Q: What does r2SCAN give for the Ge/Si(110) heterostructure with an interfacial Ge or Si atom replaced by C (0.8×10¹⁴ atoms/cm²)?
A: The segregation energy (from the interior of Si) is -0.08 eV, the segregation energy (from the interior of Ge) is -0.31 eV and the shift of the band offsets (Ge less Si) is 0.00 eV.

Task: estimate the r2SCAN+rVV10 result for Fe(110) in contact with PtCoO2(11−20).
Answer: spacing 1.88 Å

Q: What does r2SCAN+rVV10 give for Ag(100)/Pb2ZrTiO6(110) [perovskite (100)] (remark: this method failed a lab check: work of separation)?
A: The work of separation is 1.06 J/m².

Task: estimate the r2SCAN+rVV10 result for Cu(001) in contact with TaN-terminated Ta2N(11−21).
Answer: work of separation 3.34 J/m², work of adhesion (at most twice the metal's surface energy) 3.34 J/m², contact angle 49 degrees and spacing 2.09 Å